Computed values

crystal & symmetry & case & theory & remark & result \\
\hline
second saddle point for aqueous scission of the Si-N bond in Si(NH2)F2-NHSiH3 by H3PO4 in the presence of H3O⁺ (silicon nitride cluster model) & - & 3 further explicit waters, etchant at 1 mol/L, its parts already together, associative path; at this point: H transfer & B3LYP-D4/C-PCM & - & Si(central)–N(leaving) bond length 1.780 Å; magnitude of the imaginary frequency ν‡ 883 cm⁻¹ \\
TiAlN2 & I41/amd & Cl trapped at a vacancy of Al, Cl next to 6 N and 3 Ti and 1 Al, one Ti atom moved from its own site to a site of Al & PBEsol on rescaled r2SCAN geometries & not checked against measurements; the small cell strains the interstitial, raising its energy; the lone vacancy reconstructs, with one Ti atom moved from its own site to a site of Al & interstitial Cl–vacancy binding energy without zero-point correction (positive = attractive) 1.71 eV; Cl–vacancy binding energy (relative to interstitial Cl, positive for attraction, with r2SCAN ZPE correction) 1.71 eV \\
monoclinic HfO2 & - & Zr_{Hf}–N_{O} complex, charge +2, spin 1/2, on the O site with 3 Hf at a mean 2.08 Å, about C1 symmetry, nucleus: Hf with 7 O at 2.06 to 2.28 Å, 3.09 Å from the atom with the most spin & r2SCAN on HSE06 geometries & - & net unpaired spin inside the atomic Voronoi polyhedron 0.006 electrons \\
ferroelectric LiTaO3 & - & Ni_{Li} & r2SCAN with HSE06 band edges & a further charge may be stable; this method missed its lab check & highest stable defect charge state 3 e; lowest thermodynamically stable charge state -1 e \\
a-In–Ga–Zn–O with cation ratio In:Ga:Zn = 1:1:4 & - & O atom (neighbours Ga at 1.87 Å (which has 4 O), Ga at 1.91 Å (5 O), Zn at 2.02 Å (4 O)), quenched, defect-free, sample ID 6, 1 eV broadening applied, energy calibrant: measured ZnO peak & r2SCAN with a full core hole & not checked against measurements; a learned potential made the glass & O K-edge absorption cross section at the 1st of 2 peaks 1.20 Mb; O K-edge absorption cross section at the 2nd of 2 peaks 0.52 Mb \\
wurtzite AlN & P63mc & Li on Al's site next to a vacancy of N, charge +2, spin 1/2, about Cs symmetry, nucleus: N with 3 Al at 1.88 to 1.90 Å and 1 Li at 2.20 Å, with the most spin & HSE06 hybrid DFT & - & smallest-magnitude principal value of the ¹⁴N hyperfine tensor -14.3 MHz; principal component of A(¹⁴N) with the second-largest magnitude -14.3 MHz; ¹⁴N HFC tensor principal value of greatest magnitude 85.7 MHz; core polarisation term of the ¹⁴N isotropic HFCC -32.9 MHz \\
zircon-type ZrSiO4 & - & V_{Zr}, total magnetization (μB): 2 for q = +2, 1 for q = +1 & DD-r2SCAN + one-dimensional multiphonon theory with HSE06 coupling & a real capture probably passes through an excited state; from an extrapolated curve; depends on where the coupling is taken; such values missed their lab check badly, and real capture can be far faster & hole trapping cross-section at 300 K, direct multiphonon mechanism, trap charge +1 before capture 3.1e-18 cm² \\
stibnite Sb2S3 & - & Pd_{i} & HSE06 hybrid DFT & a lower state may be missing; a further charge may be stable; this method missed its lab check & lowest thermodynamically stable charge state -2 e \\
wurtzite GaN & P6_3mc & Li_{Ga}–Ge_{Ga} complex, charge +1, spin 1, about C1 symmetry, nucleus: Ga with 4 N at 1.92 to 1.95 Å, 3.88 Å from the atom with the most spin & r2SCAN on HSE06 geometries & the isotropic part lacks core polarization; in a test radical the isotropic part was over 25% off the all-electron value & A_iso(⁶⁹Ga) -51.8 MHz; ⁶⁹Ga anisotropic hyperfine parameter b (A∥ = a + 2b) 0.99 MHz \\
zinc-blende InP & F-43m & V_{In}–P_{In} complex, charge -1, Cs symmetry, local vibrational mode: the 4th highest of 10 found about its light atoms, mostly of atoms other than the defect's P, in a phonon gap & r2SCAN meta-GGA & its lab check passed, but had no case like this; further local modes may be missing & ω_harm 284 cm⁻¹ \\
freestanding (101)-oriented tetragonal ZrO2 (P42/nmc) thin film with a thickness of 6 cation layers & - & clean slab co-doped (1 La_Zr, 1 F_O) per 45 Å² cell, dopants in the outermost cation layer, indexed on a 3.6 × 3.6 × 5.2 Å cell & r2SCAN+rVV10 & not checked against measurements & effective coordination number averaged over La sites 6.9; average bond length d_avg at the La site 2.466 Å; mean La Bader charge 2.20 e; average number of cations coordinated to F 2; average bond length d_avg at the F site 2.250 Å; mean F Bader charge -0.81 e \\
RuAl(110)/Pca2_1-Hf0.5Zr0.5O2(001)/RuAl(110) heterostructure under short-circuit boundary conditions & - & 8 cation planes thick, ordered alloy, CsCl-type RuAl strained to fit the film, abrupt single-domain model, polarization counted from cubic fluorite, with 1/2 O added for each outermost cation at its top interface, at the top electrode & PBEsol on r2SCAN+rVV10 geometries & the same calculation in r2SCAN+rVV10 missed its lab check; includes any change in the interface's bonding & change in electron Schottky barrier height on polarization reversal (P away from minus toward the electrode) -0.03 eV \\
aqueous oxidation of the Si-Si bond of SiH(OH)-SiH2 in the ring SiH(OH)(SiH2)3 (a cluster model of amorphous silicon) by H2O2 & - & 3 additional explicit water molecules, 1 M etchant, stepwise oxidation & ωB97M-V/SMD//B3LYP-D4 & this method missed its lab check & ΔE_el(separated reactants → reactant complex) -33.7 kJ/mol; electronic energy of TS1 (Si–O bond formation and H transfer) relative to the separated reactants 8.7 kJ/mol; adduct-intermediate electronic energy measured from the reactants at infinite separation 6.0 kJ/mol; electronic energy of the second transition state relative to the separated reactants (Si-O forms, Si-Si breaks, O-O breaks and 4 H transfers) 25.8 kJ/mol; ΔE_elec of the product complex vs. separated reactants -600.9 kJ/mol \\
near-interface V_O for SiO2 on the polar c-plane faces of 4H-SiC & - & 3.5 Å into the amorphous SiO2 from interface 1, the Si face, (0001), of 4H-SiC against SiO2, total charge 0, reaction: Si-Si + a free H atom → Si• + H-Si, or a bridge of H & HSE06 hybrid DFT & one path at one site in one model; the start is hardly a minimum; the reactants have a lower arrangement; not checked against measurements & initial-state energy relative to the neutral site and a free H atom 0.42 eV \\
C & Fd-3m & S on C's site next to S on C's site, charge -1, spin 1/2, about Cs symmetry & PBEsol on HSE06 geometries & - & integrated spin density summed over all C sites 0.73 electrons; integrated spin density summed over all S sites 0.27 electrons \\
Co & Fm-3m & solute element In at the (111)-oriented free surface, surface: vicinal (332) (unreconstructed), step: B (close-packed, triangular microfacet), terrace width: 11.3 Å, coverage: 1 In/7.3 Å of step, configuration: step-attached adatom & RPBE on rescaled PBEsol geometries & - & local magnetic moment on In 0.1 μB \\
MgZnO2 (Pmc2₁) with Sb replacing 3.12% of the Mg atoms, a dopant density of 6.6×10²⁰ cm⁻³ & - & ordered-alloy model without spin-orbit coupling, periodic arrangement of neutral dopant atoms, undoped bulk r2SCAN cell dimensions & TASK on r2SCAN geometries & the same calculation in HSE06 missed its lab check & theoretical change in the gap between the host-like VBM and CBM on doping 0.073 eV \\
Zr3Al & Pm-3m & V_{Al}–C_{i} complex & RPBE + defect scattering theory & not checked against measurements; probably only metastable against splitting into two defects & residual resistivity increase per at.% of defects, dilute limit 20.0 μΩ cm per at.% \\
Co(EtCp)2 adsorbed on Si-terminated CoSi2(111) precovered with 2.0 (EtCp) per nm² & - & cell cross-section 1.49 nm^2 & optB88-vdW//rev-vdW-DF2 & the same calculation in rev-vdW-DF2 missed its lab check on clean surfaces; includes a transfer of charge that depends on the cell, and is probably overstated; the search may have missed a lower arrangement of the layer & adsorption energy difference from the bare surface (positive if weaker) 0.70 eV \\
amorphous Ga-Zn oxide (Ga:Zn = 1:1) & - & Ga atom (bonded to 4 O; 3.54 Å from the defect) at an O vacancy holding one H (charge -1; as H on metal; the missing O was bonded to 2 Ga and 1 Zn; nearest metals Zn at 1.7 Å, Ga at 1.7 Å, Ga at 2.1 Å, Zn at 3.4 Å and Ga at 3.5 Å) & r2SCAN meta-GGA & not checked against measurements; a learned potential made the glass; metals trap two of the electrons; without the cell's charged background, about 0.2 eV higher per unit of positive charge; with the core hole its sign may differ & initial-state Ga 1s core-level binding energy shift relative to the Ga average in the defect-free film 0.03 eV; initial-state chemical shift of the Ga 1s XPS binding energy from the same atom's defect-free value -0.03 eV \\
aqueous hydrolysis of the Si-O bond of SiF2-O in the ring SiF2O(SiH2O) (a cluster model of strained SiO2), assisted by H3PO4 & - & explicit solvation by 3 further H2O, 1 mol dm⁻³ etchant, by an associative mechanism & PBE0-D3(BJ)/SMD//B3LYP-D4 & this method missed its lab check; in ωB97M-V/SMD it lies below a neighboring minimum, so is no barrier from that side & G_rel of the second TS (Si–O bond rupture with 2 H transfers, 25 °C, isolated reactants = 0) -36.8 kJ/mol \\
Ga_Al defect near the Al2O3/In0.5Ga0.5As(001) interface with cation termination & - & 3.3 Å into the amorphous Al2O3 from interface 2, the lower cation-terminated (001) face of In0.5Ga0.5As against Al2O3, at a site bonded to 5 O, Fermi level at the VBM of In0.5Ga0.5As, against α-Ga and fcc Al & HSE06 hybrid DFT & one site in one model; includes a wider rearrangement of the stack; a hybrid's energy for a metal is a doubtful reference; not checked against measurements & defect formation energy in charge state 0 2.33 eV \\
In migration in bulk Ru & - & - & GGA-PBEsol & the same calculation in r2SCAN missed its lab check & total activation energy for diffusion 5.04 eV \\
a Ga vacancy near the interface of SiO2 on the polar faces of Al0.25Ga0.75N & - & 3.9 Å into the Al0.25Ga0.75N from interface 2, the N face, (000-1), of Al0.25Ga0.75N against SiO2, at a site bonded to 4 N & HSE06 hybrid DFT & one site in one model; the defect moves or rebonds away from this site; includes a wider rearrangement of the stack; not converged with the cell's size; this method missed its lab check & effective correlation energy U (negative for negative-U behavior), charge state +3 1.01 eV \\
alpha-Ge & - & substitutional vanadium atom, at the measured lattice, charge -1, spin 1, about Td symmetry, nucleus: V with 4 Ge at 2.46 to 2.47 Å, part of the defect and with the most spin & HSE06 hybrid DFT & - & net unpaired spin inside the atomic Voronoi polyhedron 2.303 electrons; net s-electron spin within the atom's projector augmented-wave sphere 0.025 electrons; p-orbital spin population in the atom's PAW sphere 0.001 electrons; d-orbital spin population in the atom's PAW sphere 2.085 electrons \\
gaseous Ti(OtBu)4 & - & name: tetrakis(tert-butoxo)titanium & r2SCAN-D4//ωB97X-D3(BJ) & not checked against measurements & IE_v 8.16 eV; AIE 8.01 eV; adiabatic electron affinity (AEA) 0.16 eV; anion VDE 0.76 eV \\
N substituting for O near the a-HfO2/a-InGaZn4O7 interface & - & site in the amorphous HfO2 film, 1.7 Å off interface 2, CN = 3 (Hf) & HSE06 hybrid DFT & one site in one model; a metastable level; includes a wider rearrangement of the stack; not converged with the cell's size; its depth differs with its charge; this method missed its lab check; includes rebonding & total mass-weighted displacement, +2/+1 23.8 amu^½ Å \\
hydrogen interstitial (H_i) in amorphous In-W oxide with In:W = 14:1 & - & structure 2, 156 atoms per cell & HSE06 hybrid DFT & a learned potential made the glass; the activation energy is too high, to judge by measurements on In-Ga-Zn oxides & migration energy for long-range transport measured from the global-minimum site, charge state +1 1.05 eV \\
gaseous PH(NEt2)2 & - & name: bis(diethylamino)phosphine & G0W0@ωB97X-D3(BJ)//ωB97X-D3(BJ) & not checked against measurements & binding energy of the occupied level numbered 19 from the HOMO, degenerate sets counted once 20.4 eV; binding energy of the occupied level numbered 20 from the HOMO, degenerate sets counted once 20.9 eV; binding energy of the occupied level numbered 21 from the HOMO, degenerate sets counted once 23.0 eV; binding energy of the occupied level numbered 22 from the HOMO, degenerate sets counted once 23.4 eV; binding energy of the occupied level numbered 23 from the HOMO, degenerate sets counted once 24.3 eV; binding energy of the occupied level numbered 24 from the HOMO, degenerate sets counted once 27.8 eV \\
AlH3–N(CH3)3 bond cleavage in adsorbed AlH3(N(CH3)3) on Mo(110) precovered by 5.3 I/nm², giving AlH3* + N(CH3)3* & - & cell cross-section 1.12 nm^2 & harmonic transition-state theory on optB88-vdW//rev-vdW-DF2 & the same calculation in rev-vdW-DF2 missed its lab check on clean surfaces' barriers; the layer rearranges into a higher form than its reference, and a lower one may exist; no saddle, and the path may rise further; may be too fast, as any rise to the separated fragments isn't counted & log10 of the probability of reaction per impinging gas molecule at 300 °C, provided the layer does not block it 0.0 \\
4H-SiC & - & O_{i}–S_{C} complex, 4H polytype, charge 0, on the C site with 4 Si at 1.89 Å, atom: O with 3 Si at 1.74 to 1.77 Å, part of the defect & r2SCAN ΔSCF & such values missed their lab check & O 1s core-level shift with respect to O_C in the +2 charge state -4.17 eV; initial-state contribution to the O 1s core-level shift relative to substitutional O on the C site in charge state +2 -4.90 eV; core-hole screening contribution to the O 1s binding-energy shift with respect to substitutional O_C with charge +2 0.73 eV \\
amorphous indium-zinc oxide (1:3 In:Zn) & - & Zn atom (bonded to 4 O; 3.50 Å from the defect) at an O vacancy with one H 3.5 Å away (charge -1; as H on metal; the missing O was bonded to 1 In and 3 Zn; the metals nearest to the vacant site are Zn at 1.5 Å, Zn at 2.0 Å, Zn at 2.1 Å, In at 2.1 Å and In at 3.5 Å) & HSE06 on r2SCAN geometries & such values missed their lab check; a learned potential made the glass; it may ionize in a larger cell; metals trap two of the electrons, and in HSE06 such forms are almost never as stable as charge +1 & ⁶⁷Zn quadrupole coupling constant (C_Q) 28.0 MHz \\